Calculated properties

RaTlO2Br in #63 was studied in r2SCAN+rVV10, where its net spin moment equals 0.00 μ_B/atom. Within r²SCAN, YSc3Ge in I4/mmm is found to have a net spin moment of 0.06 μ_B/atom. Within r2SCAN+rVV10, BaAg2SiTe4 in I-42m is found to have a net spin moment of 0.00 μ_B/atom. Na4CsCl5 in #59 was studied in r2SCAN+rVV10, where its net spin moment equals 0.00 μ_B/atom.